crystal & space group & case & functional & remark & result \\
\hline
Fe & Fm-3m & (001) surface, 6.8 Å film & PBEsol & - & density of states within about 0.2 eV of the Fermi level 1.026 states/eV per atom; spin polarisation near the Fermi level -27.64 % \\
monoclinic Ca$_{2}$Mn$_{2}$P$_{2}$N & C2/m & - & HSE06 & - & density of states within about 0.2 eV of the Fermi level 0.383 states/eV per atom \\
tetragonal Mg$_{2}$CdN$_{2}$ & I4/mmm & - & PET-OMAD-S (machine-learned potential) & without LO-TO splitting & highest zone-center phonon 627 cm⁻¹ \\
trigonal Sr$_{3}$VSi$_{2}$O$_{8}$ & P$\bar{3}$m1 & neutral antisite vanadium on the Si sublattice, 42-atom cell & HSE06 & - & computed gap between filled and empty levels 1.801 eV; net spin moment of the cell 10 μB; largest spin moment on one atom 2.587 μB \\
Sr3CaO4 & Pm-3m & F substituting for O (next to 6 Sr), 1 in 16 & PBEsol & doubtful: the moment doesn't fit the electron count, so bands are partly filled on this k-mesh & net spin moment of the cell 0.778 μB; largest spin moment on one atom 0.025 μB \\
CuPtF6 & P-1 & V substituting for Pt, 1 in 6 & PBEsol & - & substitution energy -7.91 eV \\
tetragonal Pu$_{2}$SOF$_{2}$ & P$\bar{4}$m2 & - & HSE06 & doubtful: it includes the strain energy of another functional's geometry & energy of mixing from PuOF and PuSF in the P4/nmm structure 196.0 meV/atom \\
hexagonal Sr$_{2}$Au$_{3}$Al$_{6}$ & P$\bar{6}$2m & - & PET-OMAD-S (machine-learned potential) & - & shear modulus (Hill average) 29.55 GPa; Young's modulus (Hill average) 77.69 GPa; elastic constant C11 114.4 GPa; elastic constant C12 52.60 GPa; elastic constant C13 53.76 GPa; elastic constant C33 86.03 GPa \\